the gas-phase dissociation 2-C4F8⁺ → CF3CFCCF3⁺ (rearranged) + F, parent molecule: (E)-octafluoro-2-butene by ωB97M-V//ωB97X-D3(BJ) (remark: not checked against measurements) => dissociation energy at 0 K 2.51 eV